Calculated properties

crystal, system, theory, remark, result
(0001) surface of β-Si₃N₄ bearing 6.0 NH₂ and 6.0 NH per square nanometer, "band of the bend of NH bonded to two Si (mixed with the wag of NH2 bonded to Si; the lower in wavenumber of 2 such; 9 modes per cell), in-plane cell area of 1.5 nm²", PBEsol, not checked against measurements, "infrared intensity (per cell, field normal to the surface) 55 km/mol"
otherwise H-terminated Si(110), "band of the wag of SiH2 bonded to two Si (one mode per cell) at the reacting site before the step Si2H5* → SiH* + SiH4(g) (at two bonded surface atoms (Si-Si2H5 and Si-H)), in-plane cell area of 1.3 nm²", rev-vdW-DF2, not checked against measurements, "infrared intensity (per cell, field normal to the surface) 72 km/mol"
amorphous SiO₂ surface with 4.1 OH groups per nm², "band of the rock of CH3 bonded to O (4 modes per cell) at the reacting site after the step O-H* + Si(nPr)(OMe)3 → O-Si(nPr)(OMe)2* + MeOH, in-plane cell area of 1.5 nm²", PBEsol, "not checked against measurements; one small patch, and a learned potential made the glass; the product may have lower forms; rough, from few k-points", "infrared intensity (per cell, summed over both in-plane directions) 120 km/mol"
"Ge(100)-(2×1), with one H on each dimer atom", "band of the antisymmetric deformation of CH3 bonded to N (the lower in wavenumber of 2 such; 3 modes per cell) at the reacting site after the step Ge-H* + Hf(NEtMe)4 → Ge-Hf(NEtMe)3* + HNEtMe, 1.3 nm² cell", PBEsol, not checked against measurements; the product may have lower forms, "infrared intensity (per cell, field normal to the surface) 14 km/mol"
"AlN(10-10), with one NH2 on each top Al and one H on each top N", "band of the rock of NH2 bonded to Al (6 modes per cell), 0.9 nm² cell", PBEsol, not checked against measurements, "infrared intensity (per cell, field normal to the surface) 85 km/mol"
"hydroxylated (-111)-oriented monoclinic ZrO₂ surface with 2.3 × 10¹⁴ terminal OH, 2.3 × 10¹⁴ bridging OH and 2.3 × 10¹⁴ H₂O per cm²", "band of the Zr-O stretch of OH bonded to Zr (3 modes per cell), in-plane cell area of 1.3 nm²", rev-vdW-DF2, "not checked against measurements; less sure, as it couples to atoms that were held", "infrared intensity (per cell, field normal to the surface) 61 km/mol"
"ZnO(0001) (wurtzite, hydroxylated, bridging OH 5.6/nm²)", "band of the bend of OH bonded to three Zn (the higher in wavenumber of 2 such; one mode per cell) at the reacting site after the step O-H* + SiMe3(NMe2) → O-SiMe3* + HNMe2, in-plane cell area of 1.1 nm²", r2SCAN+rVV10, not checked against measurements; the slab has an unscreened polarization field; the product may have lower forms, "infrared intensity (per cell, field normal to the surface) 0.5 km/mol"
clean Si0.75Ge0.25(001)-2×1, "band of the Si-H stretch of SiH bonded to two Cl and Si (one mode per cell) at the reacting site after the step SiH2Cl2(g) → SiHCl2* + H* (at the two atoms of one dimer (bare Si and bare Si)), in-plane cell area of 2.4 nm²", r2SCAN+rVV10, "not checked against measurements; this method's intensities are noisy on Si and Ge, and weak ones by twofold or more; the product may have lower forms", "infrared intensity (per cell, field normal to the surface) 0.7 km/mol"